Simulation summary

* Cs<sub>2</sub>MgZnSTe<sub>2</sub> in No. 8: PBEsol B<sub>0</sub> 20 GPa
* TeAsBr in No. 156: PET-MAD-S 1.6+D3(BJ) (machine-learned potential) B<sub>0</sub> 24 GPa
* SnGe<sub>3</sub>Si in No. 44: PBEsol B<sub>0</sub> 64 GPa
* Nb3Ir in Pm-3n: r²SCAN B<sub>0</sub> 236 GPa
* Cs<sub>2</sub>Li<sub>2</sub>SnO<sub>4</sub> in No. 12: SevenNet-l3i5+D3(BJ) (machine-learned potential) B<sub>0</sub> 65 GPa
* Mg<sub>2</sub>PtZn in No. 123: PBEsol B<sub>0</sub> 94 GPa
* Nb<sub>4</sub>VCr in No. 38: PET-OMat-S (machine-learned potential) B<sub>0</sub> 176 GPa
* CaRhN in No. 123: optB88-vdW B<sub>0</sub> 111 GPa
* TiHfB<sub>2</sub> in No. 38: PBEsol B<sub>0</sub> 208 GPa
* Ca<sub>2</sub>Pd in No. 140: PBEsol B<sub>0</sub> 42 GPa
* PtPdIn in No. 12: PBEsol B<sub>0</sub> 179 GPa
* Ga<sub>4</sub>AlP<sub>5</sub> in No. 160: PET-MAD-S 1.6+D3(BJ) (machine-learned potential) B<sub>0</sub> 82 GPa